Calculated properties

We ran r2SCAN meta-GGA on CdBa3N2O [P4/mmm] (remark: without LO-TO splitting) and found that its highest optical phonon frequency at Γ is 560 1/cm.
We ran HSE12s on AlPtV6 [Pm-3] (remark: without LO-TO splitting) and found that its highest optical phonon frequency at Γ is 369 1/cm.
We ran HSE06 hybrid DFT on ThTeF2 [Pmmn] (under uniaxial strain of -1.6% in the [001] direction) and found that its a is 4.206 angstrom, its lattice parameter b is 5.828 angstrom, its unit cell dimension c is 6.280 angstrom, its crystallographic density Dx is 8.578 g/cc, its mean distance to the closest neighbouring atom is 2.644 angstrom and its minimum first-shell coordination distance d_min of Te is 3.214 angstrom.
When Cu2NaKTe2 [P-3m1] is calculated with r2SCAN meta-GGA, the calculated minimum vertical band gap is 1.111 eV.
When SrBa2S3 [P-3m1] is calculated with DFT-LDA, the calculated Eg is 2.02 eV.
When L12 Rh3Nb (-3% equibiaxial strain in (111)) is calculated with HSE06 hybrid DFT, the wavenumber of the lowest-lying optical phonon at the Brillouin zone centre (negative if imaginary) is 140.5 1/cm.
When Al7Pt [C2/m] is calculated with HSE06 hybrid DFT (remark: doubtful: it includes the strain energy of another functional's geometry), the formation energy from the elements is -0.29 eV atom⁻¹.
When tetragonal barium peroxide [I4/mmm] (+4.5% [001]/[110] shear strain) is calculated with DFT (PBEsol), the elastic strain energy is 3.158 meV atom⁻¹ and the shear stress is 1.400 GPa.
When GaAlAsBi [P3m1] (at the lattice parameters of GaAlAsSb) is calculated with r2SCAN meta-GGA, the mean distance to the closest neighbouring atom is 2.501 angstrom and the average Bi-site bond length (4 nearest neighbors) is 2.644 angstrom.
When Al2PAs [C2/m] is calculated with r2SCAN meta-GGA, the calculated Eg is 0.68 eV.
When Be2LiNaP2 [P-3m1] is calculated with PET-OMAD-S (machine-learned potential), the wavenumber of the lowest-lying optical phonon at the Brillouin zone centre (negative if imaginary) is 116.8 1/cm, the average κL at room temperature is 7.304 W/(m·K), the phonon thermal conductivity κph in the plane normal to c at room temperature is 9.959 W/(m·K), the c-axis component of the lattice thermal conductivity tensor at room temperature is 1.996 W/(m·K) and the direction-averaged lattice contribution to the thermal conductivity at room temperature with every element isotopically pure is 7.342 W/(m·K).
When Cu3Au-type Ir3Ti is calculated with MS2, the calculated Eg is 0.00 eV.